Computed values

Calculations on Ni4SiY in Cmmm with PBEsol yield a D(E) averaged from about 0.4 eV below to about 0.4 eV above E_F of 0.627 states/eV per atom.

Calculations on RuV2 in P-3m1 with r2SCAN+D3(BJ)-ATM+SOC yield a D(E) averaged from about 0.2 eV below to about 0.2 eV above E_F of 0.511 states/eV per atom.

With SevenNet-l3i5 (machine-learned potential), we obtain for the (100) surface of SrPd2InSn in P4/nmm (7.0 Å film) a surface formation energy of 0.58 J m-2.

Calculations on AuCaIn in Pnma with HSE06 yield a calculated bandgap of 0.00 eV.

With PBEsol, we obtain for a Sc-on-Ca substitution (Sc_Ca) in As4Ca2NbNi3 in C222 (substituted fraction x = 1/6) a D(E) averaged from about 0.4 eV below to about 0.4 eV above E_F of 0.501 states/eV per atom.

With r2SCAN+SOC, we obtain for an As-on-Sb substitution (As_Sb) (site 3 of 7) in Ga5In2Sb7 in Cm (substituted fraction x = 1/21) (remark: doubtful: it includes the strain energy of another functional's geometry) a substitution energy of -0.42 eV.

With TM, we obtain for the (11-20) surface plane of AlGeP in P3m1 (thickness t = 3.9 Å) an ionization potential of 5.30 eV.

Calculations on a Cd-on-Sn substitution (Cd_Sn) in PtSn2Ti6 in P-62m (substituted fraction x = 1/6) with SCAN (remark: doubtful: it includes the strain energy of another functional's geometry) yield a substitution energy of 1.52 eV.

With r²SCAN, we obtain for the (110) surface plane of Cu4GaY5 in P4/mmm (thickness t = 4.9 Å) a calculated bandgap of 0.00 eV.

With PBEsol, we obtain for the (100) surface of Sc4AsS3 in I4/mmm (5.2 Å film) (remark: doubtful) a D(E) averaged from about 0.2 eV below to about 0.2 eV above E_F of 0.514 states/eV per atom.

With MS1, we obtain for a Te-on-S substitution (Te_S) in CdS2Se2Zn3 in P-4m2 (substituted fraction x = 1/8) (remark: doubtful: it includes the strain energy of another functional's geometry) a substitution energy of 0.84 eV.

Calculations on the (11-20) surface plane of InS2Te in R-3m (thickness t = 3.8 Å) with LDA (remark: doubtful) yield a vacuum work function of 5.31 eV.

Calculations on a neutral Ca vacancy in Ca2RhPt3Sn4 in P-4m2 (30-atom cell, from the pure elements) with r²SCAN yield an E_f of 3.29 eV.

With PBEsol, we obtain for the (100) surface plane of Pt7Sb2Sn in I4/mmm (thickness t = 5.9 Å) a vacuum work function of 4.71 eV.

With HISS, we obtain for BaS4Ti in C2/c a calculated bandgap of 2.69 eV.

Calculations on OS2W in Cmme with r²SCAN yield a formation energy of -0.89 eV per atom.